DFT results

cubic W3Ni2N (space group P4132, no. 213) / PBEsol+DMFT / largest screened d-shell local moment in the paramagnetic phase 0.071 μ_B / maximum equal-time d-shell moment 1.061 μ_B